First-principles data

Formula, Symmetry, Case, Theory, Remark, Result
Ge, Fd-3m, "interstitial Fe at the extrinsic stacking fault on (111), charge 0, relative to its lowest site in the bulk", PBEsol on rescaled r2SCAN geometries (VASP), not checked against measurements; the reference site may not be converged, "site energy (0.5 Å from the fault's middle, beside 4 Ge) -0.019 eV; site energy (3.3 Å from the fault's middle, beside 6 Ge) -0.169 eV"
silicon carbide, "P63mc, #186", "substitutional Hf on the Si site at the (5,3) triple Shockley stacking fault on the (0001) plane, polytype 4H, Zhdanov sequence running towards the Si face, q = 0, referenced to its cubic (k) site in the bulk", HSE06 on r2SCAN geometries (VASP), not checked against measurements, "site energy (0.9 Å from the fault's middle towards the anion face, in cubic stacking) 0.194 eV; site energy (1.6 Å from the fault's middle towards the cation face, in hexagonal stacking) 0.216 eV; site energy (4.1 Å from the fault's middle towards the cation face, in cubic stacking) 0.013 eV"